Calculations on the etch step (*O)2SiF2 + HF(g) → (*O)SiF3 + *OH (HF breaking the Si-O back bond) on low-quartz SiO2 (0001) surface capped with F at 9.7 atoms per nm² (simulation cell of 1.44 nm²) with transition-state theory on r2SCAN+rVV10 (remark: this method missed its lab check on barriers) yield a log10 of the reaction rate per free site in s⁻¹ from the gas phase at 1 Torr and 25 °C of -11.1, a log10 of the reaction rate per free site in s⁻¹ from the gas phase at 1 Torr and 250 °C of -5.3, a log10 of the reaction rate per free site in s⁻¹ from the gas phase at 1 Torr and 600 °C of -2.1, a decadic logarithm of the barrier-crossing rate constant in s⁻¹ from the adsorbed state at 25 °C of -6.4, a decadic logarithm of the barrier-crossing rate constant in s⁻¹ from the adsorbed state at 250 °C of 1.3 and a decadic logarithm of the barrier-crossing rate constant in s⁻¹ from the adsorbed state at 600 °C of 5.4.

With transition-state theory on HSE06-D3(BJ)//r2SCAN+rVV10, we obtain for the reaction BCl3(g) + H* → BCl2* + HCl(g) (exchange with a surface group; the two bonds swap partners) at a surface Si atom on H-covered Si(001)-2×1 (2.36 nm² cell) (remark: not checked against measurements) a log10 of the reaction rate per free site in s⁻¹ from the gas at 1 Torr and 400 °C of -6.2, a log10 of the reaction rate per free site in s⁻¹ from the gas at 1 Torr and 600 °C of -4.2, a log10 of the reaction rate per free site in s⁻¹ from the gas at 1 Torr and 800 °C of -2.9, a log10 of the reaction rate per free site in s⁻¹ from the gas at 1 Torr and 1000 °C of -2.0, a log k (base 10, s⁻¹) referenced to the adsorbed state, T = 400 °C of 1.9 and a log k (base 10, s⁻¹) referenced to the adsorbed state, T = 600 °C of 4.3.